Q: What does EAM (force field) give for Cu₂Al₅ (space group R3̄m) (under biaxial strain of -0.8% in the (0001) plane)?
A: The E(ε) − E(0) is 0.980 meV/atom and the direction-averaged in-plane stress σip (positive for tension) is -1.278 GPa.

Q: What does MACE-MPA-0 (machine-learned potential) give for Pd₈Te (space group I4/mmm) ([110] axis strained uniaxially by +1.5%)?
A: The E(ε) − E(0) is 0.480 meV/atom and the uniaxial stress σ (positive in tension) is 0.664 GPa.

Q: What does rVV10 give for C₄H₅N₃O₅ (space group P1̄) (under biaxial strain of +1.5% in the (001) plane)?
A: The E(ε) − E(0) is 0.473 meV/atom and the direction-averaged in-plane stress σip (positive for tension) is 0.530 GPa.

Task: estimate the GAM result for Pb₂Cd₂SnS₅ (space group I4mm) (under biaxial strain of +1% in the (110) plane).
Answer: E(ε) − E(0) 0.836 meV/atom and direction-averaged in-plane stress σip (positive for tension) 0.709 GPa

Q: What does optPBE-vdW give for BrI (space group Cmcm) (under biaxial strain of -2% in the (001) plane) (remark: doubtful: it relaxed to a cell whose proportions differ from the given one's by over 8%)?
A: The E(ε) − E(0) is 1.556 meV/atom and the direction-averaged in-plane stress σip (positive for tension) is -0.237 GPa.

Task: estimate the SevenNet-0 (machine-learned potential) result for Nb₃B₄ (space group Immm) (strained +4.5% in shear between [010] and [100]).
Answer: E(ε) − E(0) 6.703 meV/atom and shearing stress 4.584 GPa

Q: What does r²SCAN+D3(BJ)-ATM give for Sr₄Te₃ (space group R3̄m) ([11̄00] axis strained uniaxially by -2.4%)?
A: The E(ε) − E(0) is 2.786 meV/atom and the uniaxial stress σ (positive in tension) is -0.909 GPa.

Task: estimate the HSE06 result for HfZrTa₄Mo₂C₆ (space group Pm) (under biaxial strain of -1.5% in the (010) plane).
Answer: E(ε) − E(0) 10.82 meV/atom and direction-averaged in-plane stress σip (positive for tension) -9.405 GPa

Task: estimate the PET-OMat-S+D3(BJ) (machine-learned potential) result for CdSiO₃ (space group P2₁/c) ([010] axis strained uniaxially by -1%).
Answer: E(ε) − E(0) 0.659 meV/atom and uniaxial stress σ (positive in tension) -1.612 GPa

Task: estimate the PET-OMAD-S (machine-learned potential) result for TiNb₂AlC₂ (space group P6₃/mmc) (strained +1.12% in shear between [11̄00] and [0001]).
Answer: E(ε) − E(0) 0.702 meV/atom and shearing stress 1.538 GPa

Task: estimate the SevenNet-l3i5 (machine-learned potential) result for CaTiP2O8 (space group C2/m) (+3.6% biaxial strain in the (100) plane, other dimensions held).
Answer: E(ε) − E(0) 19.18 meV/atom and direction-averaged in-plane stress σip (positive for tension) 6.144 GPa

Q: What does PET-OMat-S (machine-learned potential) give for MnRh₂WO₈ (space group Cmmm) ((100) in-plane biaxial strain of -3.6%, no out-of-plane cell relaxation)?
A: The E(ε) − E(0) is 48.59 meV/atom and the direction-averaged in-plane stress σip (positive for tension) is -20.71 GPa.